Calculated properties

Cu2AlBSe4 in I-4 by r2SCAN+rVV10 => density 5.26 g/cm^3, decomposition energy (negative if stable) 31 meV/atom, cohesive energy (E_coh) 4.09 eV atom⁻¹
rhombohedral intermetallic CeMg2Ni9 in R-3m, rhombohedral by r2SCAN => density 7.58 g/cm^3, decomposition energy (negative if stable) -4 meV/atom, cohesive energy (E_coh) 4.34 eV atom⁻¹, total density of states (TDOS) at EF 0.74 per eV per atom
chalcopyrite AGSe in I-42d, tetragonal by r2SCAN+rVV10 => density 5.69 g/cm^3, cohesive energy (E_coh) 3.42 eV atom⁻¹ [experiment: density 5.84 g/cm³ (chalcopyrite, X-ray), cohesive energy 3.651 eV per atom (mass spectrometry)]
tetragonal CaGeSe2 in P4/mmm, tetragonal, spin polarisation off by r2SCAN+rVV10 => density 4.68 g/cm^3, cohesive energy (E_coh) 4.14 eV atom⁻¹